Calculations on Mg on Ga's site in ZnInGaO4 (space group R3m) with DD-RSH-CAM (remark: a lower state may be missing; the carriers may be the host's own; a charge may not be stable; a further charge may be stable; this method missed its lab check) yield a most positive stable charge of 1 e. Calculations on interstitial Ta in In4AsP3 (space group P-43m) (an ordered alloy) with HSE (remark: a lower state may be missing; a charge may not be stable; this method missed its lab check) yield a most positive stable charge of 5 e. With HSE, we obtain for Al_i in 2H-MoSe2 (remark: a lower state may be missing; a further charge may be stable; a charge may not be stable; this method missed its lab check) a most positive stable charge of 3 e. Calculations on Nb_In in zinc blende InP with HSE (remark: a charge may not be stable) yield a most positive stable charge of 2 e. With r2SCAN with HSE06 band edges, we obtain for Fe on C's site in 3C-SiC (space group F-43m) (remark: a further charge may be stable; this method missed its lab check) a most positive stable charge of 3 e and a lowest value of q among the stable charge states of 0.00 e. With r2SCAN with HSE06 band edges, we obtain for B_i in ordered Hf0.5Zr0.5O2 (space group No. 2) (alloy with ordered site occupancies) (remark: a lower state may be missing) a most positive stable charge of 3 e and a lowest value of q among the stable charge states of -1 e. Calculations on Pb on Al's site in wurtzite AlN (space group P63mc) with r2SCAN with HSE06 band edges (remark: this method missed its lab check) yield a most positive stable charge of 1 e and a lowest value of q among the stable charge states of -1 e. Calculations on K_W in 2H-WSe2 with r2SCAN+rVV10 with HSE06 band edges yield a most positive stable charge of 0.00 e and a lowest value of q among the stable charge states of -2 e. Calculations on As_Ge in ordered GeSe0.75S0.25 (space group No. 2) (ordered alloy, Wyckoff position 2i with 1 S and 2 Se neighbors at an average distance of 2.53 Å) with DD-RSH-CAM (remark: this method missed its lab check) yield a most positive stable charge of 1 e and a lowest value of q among the stable charge states of -1 e. With DD-RSH-CAM, we obtain for Er_Al in ordered In0.125Al0.875N (space group No. 8) (atomically ordered alloy, substitution at the 2a Wyckoff site, 4 neighbouring N atoms, average site–N distance 1.91 Å) (remark: a further charge may be stable) a most positive stable charge of 1 e and a lowest value of q among the stable charge states of 0.00 e. With HSE, we obtain for P_Zr in ZrO2 (space group No. 137) (remark: this method missed its lab check) a most positive stable charge of 1 e and a lowest value of q among the stable charge states of -1 e. With dielectric-dependent range-separated hybrid r2SCAN, we obtain for free-standing monolayer 2H-MoTe2 with V replacing Mo beside a missing Te atom a stable charge state, max. of 1 e and a smallest stable q (signed) of -2 e. With r2SCAN+rVV10 with HSE06 band edges, we obtain for interstitial Si in GeAsSe (space group Pnna) (remark: a further charge may be stable; a charge may not be stable; a lower state may be missing) a most positive stable charge of 4 e. Calculations on Cu_Li in ferroelectric LiNbO3 with DD-RSH-CAM (remark: the carriers may be the host's own; a charge may not be stable; a further charge may be stable; this method missed its lab check) yield a most positive stable charge of 4 e. Calculations on Mg_B in c-BN with r2SCAN with HSE06 band edges (remark: this method missed its lab check) yield a most positive stable charge of 1 e and a lowest value of q among the stable charge states of -1 e. With r2SCAN+rVV10 with HSE06 band edges, we obtain for Ga_Bi in rhombohedral Bi2Te3 (remark: a further charge may be stable; a charge may not be stable; this method missed its lab check) a most positive stable charge of 0.00 e and a lowest value of q among the stable charge states of -2 e.